First-principles data

At the r²SCAN+rVV10 level, SrGa2Te4 (space group No. 97) shows an in-plane electron effective mass m*_ab of 0.23 m_e and an electron effective mass m_e* along the c direction of 0.21 m_e.
According to DFT (r2SCAN), Ni2S3 (space group No. 167) has a position of the reflectivity dip of 670 nm and a reflectivity at the dip of 51 %.
According to DFT (r2SCAN), Na3NiCr2S6 (space group C2/m) has a m_h* along a of 1.6 m_e, a hole effective mass along [010] of 1.9 m_e and an effective mass of holes along c* of 5.8 m_e.
At the DFT (r2SCAN) level, YHf5 (space group P-62m) (remark: metallic, and in good metals electrons carry most of the heat) shows a B/G ratio of 1.69, a longitudinal wave speed c_L of 3.80 km/s, a S-wave velocity V_S of 2.19 km/s, a mean sound velocity v_m of 2.43 km/s, a θ_Debye of 252 K and a κ_ph,min of 0.55 W/m-K.